DFT results

Calculations on Y₈ON₃ (C222, no. 21) with optPBE-vdW (remark: doubtful: it includes the strain energy of another functional's geometry) yield an energy of mixing from Y2O and Y2N in the I41/amd structure of -12.39 meV/atom.